DFT (r2SCAN) run on In-Ga-Zn oxide (amorphous, 3:1:2 metal atomic ratio), In atom (bonded to 5 O; 2.83 Å from the defect) at interstitial H (charge -1; as a hydroxyl; nearest metals In at 2.7 Å, In at 2.8 Å, In at 2.8 Å, Ga at 2.9 Å and Zn at 3.3 Å) (remark: not checked against measurements; a learned potential made the glass; it may ionize in a larger cell; metals trap two of the electrons, and in HSE06 such forms are almost never as stable as charge +1; without the cell's charged background, about 0.2 eV higher per unit of positive charge; with the core hole its sign may differ) finished: initial-state In 1s binding-energy shift (relative to its element's mean in the defect-free film) = 0.45 eV, initial-state In 1s binding-energy shift (relative to the same atom without the defect) = 0.34 eV
DFT (r2SCAN) run on a-InGaZnO4 at a low density of 5.24 g/cm³, In atom (bonded to 6 O; 3.60 Å from the defect) at interstitial H (charge -1; as H on metal; nearest metals Ga at 1.6 Å, Zn at 1.8 Å, Ga at 3.0 Å, Zn at 3.2 Å and Ga at 3.3 Å) (remark: not checked against measurements; a learned potential made the glass; usually not the lowest form at this charge; without the cell's charged background, about 0.2 eV higher per unit of positive charge; with the core hole its sign may differ) finished: initial-state In 1s binding-energy shift (relative to its element's mean in the defect-free film) = -0.50 eV, initial-state In 1s binding-energy shift (relative to the same atom without the defect) = 0.07 eV
DFT (r2SCAN) run on amorphous In-Ga-Zn oxide (In:Ga:Zn = 1:2:1), In atom (bonded to 5 O; to 6 O without the defect; 3.66 Å from the defect) at an O vacancy (charge +2; the missing O was bonded to 1 Ga and 3 Zn; nearest metals Zn at 2.2 Å, Zn at 2.4 Å, Ga at 2.7 Å, Zn at 2.9 Å and In at 3.5 Å) (remark: not checked against measurements; a learned potential made the glass; without the cell's charged background, about 0.2 eV higher per unit of positive charge; with the core hole its sign may differ) finished: initial-state In 1s binding-energy shift (relative to its element's mean in the defect-free film) = 0.18 eV, initial-state In 1s binding-energy shift (relative to the same atom without the defect) = 0.30 eV
DFT (r2SCAN) run on a-InGaO (In:Ga = 3:1), In atom (bonded to 5 O; 2.90 Å from the defect) at interstitial H (charge +1; as a hydroxyl; nearest metals In at 2.5 Å, In at 2.7 Å, In at 2.7 Å, In at 2.9 Å and In at 3.0 Å) (remark: not checked against measurements; a learned potential made the glass; includes a lasting rearrangement of the glass; without the cell's charged background, about 0.2 eV higher per unit of positive charge; with the core hole its sign may differ) finished: initial-state In 1s binding-energy shift (relative to its element's mean in the defect-free film) = 0.37 eV, initial-state In 1s binding-energy shift (relative to the same atom without the defect) = -0.20 eV
DFT (r2SCAN) run on In-Ga-Zn oxide (amorphous, 2:2:1 metal atomic ratio), In atom (with a share of the trapped electrons; neighbours O at 2.17, 2.18, 2.20 and 2.25 Å; nearest metal Ga at 2.64 Å; 2.79 Å from the defect) at interstitial H (charge -1; as a hydroxyl; nearest metals Ga at 2.7 Å, In at 2.7 Å, In at 2.8 Å, In at 2.9 Å and In at 3.1 Å) (remark: not checked against measurements; a learned potential made the glass; metals trap two of the electrons, and in HSE06 such forms are almost never as stable as charge +1; without the cell's charged background, about 0.2 eV higher per unit of positive charge; with the core hole its sign may differ) finished: initial-state In 1s binding-energy shift (relative to its element's mean in the defect-free film) = -0.09 eV, initial-state In 1s binding-energy shift (relative to the same atom without the defect) = 0.57 eV
DFT (r2SCAN) run on In-Ga-Zn oxide (amorphous, 2:3:1 metal atomic ratio), In atom (with a share of the trapped electrons; neighbours O at 2.19, 2.21, 2.22 and 2.33 Å; nearest metal In at 3.25 Å; 2.2 Å from the defect) at an O vacancy (charge 0; the missing O was bonded to 2 In and 1 Ga; nearest metals In at 2.2 Å, In at 2.3 Å, Ga at 2.9 Å, In at 3.0 Å and Zn at 3.4 Å) (remark: not checked against measurements; a learned potential made the glass; it may ionize in a larger cell; with the core hole its sign may differ) finished: initial-state In 1s binding-energy shift (relative to its element's mean in the defect-free film) = 0.17 eV, initial-state In 1s binding-energy shift (relative to the same atom without the defect) = -0.29 eV
DFT (r2SCAN) run on amorphous In-Ga-Zn oxide (In:Ga:Zn = 1:3:6), In atom (bonded to 5 O; 3.33 Å from the defect) (the lower in shift of 2 such) at an O vacancy holding one H (charge -1; as H on metal; the missing O was bonded to 2 In, 1 Ga and 1 Zn; nearest metals In at 2.0 Å, Zn at 2.0 Å, Ga at 2.5 Å, In at 2.6 Å and Zn at 3.1 Å) (remark: not checked against measurements; a learned potential made the glass; the structure isn't a minimum in HSE06; metals trap two of the electrons, and in HSE06 such forms are almost never as stable as charge +1; includes a lasting rearrangement of the glass; without the cell's charged background, about 0.2 eV higher per unit of positive charge; with the core hole its sign may differ) finished: initial-state In 1s binding-energy shift (relative to its element's mean in the defect-free film) = -0.36 eV, initial-state In 1s binding-energy shift (relative to the same atom without the defect) = -0.31 eV
DFT (r2SCAN) run on In-Ga-Zn oxide (amorphous, 2:1:1 metal atomic ratio), In atom (bonded to 5 O; 2.67 Å from the defect) at an O vacancy holding one H (charge +1; as H on metal; the missing O was bonded to 3 In and 1 Zn; nearest metals In at 1.9 Å, In at 2.5 Å, Zn at 2.6 Å, In at 2.7 Å and In at 3.3 Å) (remark: not checked against measurements; a learned potential made the glass; includes a lasting rearrangement of the glass; without the cell's charged background, about 0.2 eV higher per unit of positive charge; with the core hole its sign may differ) finished: initial-state In 1s binding-energy shift (relative to its element's mean in the defect-free film) = 0.08 eV, initial-state In 1s binding-energy shift (relative to the same atom without the defect) = 0.19 eV
DFT (r2SCAN) run on In-Ga-Zn oxide (amorphous, 3:1:1 metal atomic ratio), In atom (with a share of the trapped electrons; neighbours O at 2.18, 2.19, 2.25, 2.26 and 2.63 Å; nearest metal In at 2.81 Å; 2.8 Å from the defect) at interstitial H (charge -1; as a hydroxyl; nearest metals In at 2.5 Å, Zn at 2.7 Å, In at 2.7 Å, In at 2.8 Å and In at 3.1 Å) (remark: not checked against measurements; a learned potential made the glass; it may ionize in a larger cell; metals trap two of the electrons, and in HSE06 such forms are almost never as stable as charge +1; includes a lasting rearrangement of the glass; without the cell's charged background, about 0.2 eV higher per unit of positive charge; with the core hole its sign may differ) finished: initial-state In 1s binding-energy shift (relative to its element's mean in the defect-free film) = 0.29 eV, initial-state In 1s binding-energy shift (relative to the same atom without the defect) = 0.20 eV
DFT (r2SCAN) run on a-InZnO (In:Zn = 1:1), In atom (bonded to 6 O; 2.88 Å from the defect) at interstitial H (charge +1; as a hydroxyl; nearest metals Zn at 2.3 Å, Zn at 2.5 Å, In at 2.6 Å, Zn at 2.9 Å and In at 2.9 Å) (remark: not checked against measurements; a learned potential made the glass; without the cell's charged background, about 0.2 eV higher per unit of positive charge; with the core hole its sign may differ) finished: initial-state In 1s binding-energy shift (relative to its element's mean in the defect-free film) = 0.24 eV, initial-state In 1s binding-energy shift (relative to the same atom without the defect) = 0.13 eV
DFT (r2SCAN) run on amorphous In-Ga-Zn oxide (In:Ga:Zn = 1:1:2), In atom (bonded to 5 O; 3.06 Å from the defect) at interstitial H (charge +1; as a hydroxyl; nearest metals Ga at 2.3 Å, Zn at 2.4 Å, Zn at 2.5 Å, Zn at 2.6 Å and In at 3.1 Å) (remark: not checked against measurements; a learned potential made the glass; without the cell's charged background, about 0.2 eV higher per unit of positive charge; with the core hole its sign may differ) finished: initial-state In 1s binding-energy shift (relative to its element's mean in the defect-free film) = 0.21 eV, initial-state In 1s binding-energy shift (relative to the same atom without the defect) = 0.09 eV
DFT (r2SCAN) run on a-InZnO (In:Zn = 1:5), In atom (bonded to 5 O; 3.71 Å from the defect) at an O vacancy holding two H (charge 0; as two H on metals; the missing O was bonded to 3 In; nearest metals In at 2.0 Å, In at 2.3 Å, In at 2.8 Å, Zn at 3.5 Å and Zn at 3.6 Å) (remark: not checked against measurements; a learned potential made the glass; with the core hole its sign may differ) finished: initial-state In 1s binding-energy shift (relative to its element's mean in the defect-free film) = -0.20 eV, initial-state In 1s binding-energy shift (relative to the same atom without the defect) = -0.07 eV
DFT (r2SCAN) run on In-Ga-Zn oxide (amorphous, 4:1:1 metal atomic ratio), In atom (bonded to 5 O; 3.70 Å from the defect) at interstitial H (charge -1; as a hydroxyl; nearest metals Ga at 2.5 Å, Zn at 2.7 Å, In at 2.7 Å, Zn at 3.1 Å and In at 3.2 Å) (remark: not checked against measurements; a learned potential made the glass; it may ionize in a larger cell; metals trap two of the electrons, and in HSE06 such forms are almost never as stable as charge +1; without the cell's charged background, about 0.2 eV higher per unit of positive charge; with the core hole its sign may differ) finished: initial-state In 1s binding-energy shift (relative to its element's mean in the defect-free film) = 0.03 eV, initial-state In 1s binding-energy shift (relative to the same atom without the defect) = 0.06 eV
DFT (r2SCAN) run on amorphous In-Ga-Zn oxide (In:Ga:Zn = 10:1:1), In atom (bonded to 5 O; to 4 O without the defect; 2.52 Å from the defect) at interstitial H (charge +1; as a hydroxyl; nearest metals In at 2.5 Å, In at 2.7 Å, Zn at 2.7 Å, In at 2.9 Å and In at 3.1 Å) (remark: not checked against measurements; a learned potential made the glass; without the cell's charged background, about 0.2 eV higher per unit of positive charge; with the core hole its sign may differ) finished: initial-state In 1s binding-energy shift (relative to its element's mean in the defect-free film) = 0.21 eV, initial-state In 1s binding-energy shift (relative to the same atom without the defect) = 0.30 eV
DFT (r2SCAN) run on amorphous In2O3, In atom (bonded to 5 O; to 6 O without the defect; 3.00 Å from the defect) at interstitial H (charge -1; as a hydroxyl; nearest metals In at 2.6 Å, In at 2.7 Å, In at 3.0 Å, In at 3.1 Å and In at 3.2 Å) (remark: not checked against measurements; a learned potential made the glass; it may ionize in a larger cell; metals trap two of the electrons, and in HSE06 such forms are almost never as stable as charge +1; includes a lasting rearrangement of the glass; without the cell's charged background, about 0.2 eV higher per unit of positive charge; with the core hole its sign may differ) finished: initial-state In 1s binding-energy shift (relative to its element's mean in the defect-free film) = -0.02 eV, initial-state In 1s binding-energy shift (relative to the same atom without the defect) = 0.22 eV
DFT (r2SCAN) run on In-Ga-Zn oxide (amorphous, 3:2:1 metal atomic ratio), In atom (bonded to 6 O; 3.69 Å from the defect) at an O vacancy holding one H (charge +1; as H on metal; the missing O was bonded to 3 In and 1 Ga; nearest metals In at 1.9 Å, In at 2.2 Å, In at 2.6 Å, Ga at 2.7 Å and In at 3.8 Å) (remark: not checked against measurements; a learned potential made the glass; without the cell's charged background, about 0.2 eV higher per unit of positive charge; with the core hole its sign may differ) finished: initial-state In 1s binding-energy shift (relative to its element's mean in the defect-free film) = 0.05 eV, initial-state In 1s binding-energy shift (relative to the same atom without the defect) = 0.04 eV
DFT (r2SCAN) run on In-Ga-Zn oxide (amorphous, 4:2:3 metal atomic ratio), In atom (with a share of the trapped electrons; neighbours O at 2.12, 2.15, 2.19, 2.36 and 2.42 Å; nearest metal Zn at 2.78 Å; 4.71 Å from the defect) at interstitial H (charge -1; as a hydroxyl; nearest metals Ga at 2.3 Å, Zn at 2.5 Å, Zn at 2.5 Å, Zn at 2.5 Å and Ga at 2.6 Å) (remark: not checked against measurements; a learned potential made the glass; it may ionize in a larger cell; metals trap two of the electrons, and in HSE06 such forms are almost never as stable as charge +1; without the cell's charged background, about 0.2 eV higher per unit of positive charge; with the core hole its sign may differ) finished: initial-state In 1s binding-energy shift (relative to its element's mean in the defect-free film) = -0.05 eV, initial-state In 1s binding-energy shift (relative to the same atom without the defect) = -0.01 eV
DFT (r2SCAN) run on In-Ga-Zn oxide (amorphous, 2:1:2 metal atomic ratio), In atom (bonded to 6 O; 3.37 Å from the defect) at an O vacancy holding one H (charge +1; as H on metal; the missing O was bonded to 1 In and 2 Ga; nearest metals Ga at 2.1 Å, Ga at 2.4 Å, In at 2.7 Å, Zn at 3.2 Å and Zn at 3.2 Å) (remark: not checked against measurements; a learned potential made the glass; without the cell's charged background, about 0.2 eV higher per unit of positive charge; with the core hole its sign may differ) finished: initial-state In 1s binding-energy shift (relative to its element's mean in the defect-free film) = -0.02 eV, initial-state In 1s binding-energy shift (relative to the same atom without the defect) = 0.34 eV
DFT (r2SCAN) run on amorphous In-Ga-Zn oxide (In:Ga:Zn = 5:1:3), In atom (bonded to 7 O; to 6 O without the defect; 2.54 Å from the defect) at interstitial H (charge -1; as H on metal; nearest metals In at 1.9 Å, In at 1.9 Å, In at 2.5 Å, In at 2.8 Å and Zn at 3.3 Å) (remark: not checked against measurements; a learned potential made the glass; usually not the lowest form at this charge; without the cell's charged background, about 0.2 eV higher per unit of positive charge; with the core hole its sign may differ) finished: initial-state In 1s binding-energy shift (relative to its element's mean in the defect-free film) = 0.32 eV, initial-state In 1s binding-energy shift (relative to the same atom without the defect) = 0.05 eV
DFT (r2SCAN) run on a-InGaO (In:Ga = 1:1), In atom (bonded to 5 O; 2.92 Å from the defect) at interstitial H (charge -1; as H on metal; nearest metals In at 1.9 Å, In at 2.0 Å, Ga at 2.6 Å, In at 2.9 Å and Ga at 3.4 Å) (remark: not checked against measurements; a learned potential made the glass; usually not the lowest form at this charge; includes a lasting rearrangement of the glass; without the cell's charged background, about 0.2 eV higher per unit of positive charge; with the core hole its sign may differ) finished: initial-state In 1s binding-energy shift (relative to its element's mean in the defect-free film) = 0.09 eV, initial-state In 1s binding-energy shift (relative to the same atom without the defect) = -0.09 eV
DFT (r2SCAN) run on a-InGaO (In:Ga = 1:2), In atom (bonded to 6 O; to 5 O without the defect; 2.55 Å from the defect) at interstitial H (charge -1; as a hydroxyl; nearest metals Ga at 2.5 Å, In at 2.6 Å, Ga at 2.6 Å, In at 2.8 Å and Ga at 2.9 Å) (remark: not checked against measurements; a learned potential made the glass; metals trap two of the electrons, and in HSE06 such forms are almost never as stable as charge +1; includes a lasting rearrangement of the glass; without the cell's charged background, about 0.2 eV higher per unit of positive charge; with the core hole its sign may differ) finished: initial-state In 1s binding-energy shift (relative to its element's mean in the defect-free film) = -0.45 eV, initial-state In 1s binding-energy shift (relative to the same atom without the defect) = -0.32 eV
DFT (r2SCAN) run on In-Ga-Zn oxide (amorphous, 1:3:2 metal atomic ratio), In atom (bonded to 6 O; 3.92 Å from the defect) at interstitial H (charge +1; as a hydroxyl; nearest metals Ga at 2.5 Å, Zn at 2.7 Å, In at 2.8 Å, Ga at 3.4 Å and Ga at 3.4 Å) (remark: not checked against measurements; a learned potential made the glass; without the cell's charged background, about 0.2 eV higher per unit of positive charge; with the core hole its sign may differ) finished: initial-state In 1s binding-energy shift (relative to its element's mean in the defect-free film) = -0.11 eV, initial-state In 1s binding-energy shift (relative to the same atom without the defect) = -0.26 eV